Pd6PtSn12 (R-3); r2SCAN meta-GGA; field gradient Vzz (Pt): 3.36 ×10²¹ V/m²; field gradient's asymmetry (Pt): 0.00
In2Ir2O7 (Fd-3m); r2SCAN meta-GGA; field gradient Vzz (Ir): -8.37 ×10²¹ V/m²; field gradient's asymmetry (Ir): 0.00
SrAuF₆ (P-1); r2SCAN meta-GGA; field gradient Vzz (Au): -22.4 ×10²¹ V/m²; field gradient's asymmetry (Au): 0.19
K₂Cu₂OsO₆ (R-3m); r²SCAN+U; field gradient Vzz (Os): 0.59 ×10²¹ V/m²; field gradient's asymmetry (Os): 0.00; quadrupole coupling size (Os): 12.3 MHz; highest NQR line (Os): 6.15 MHz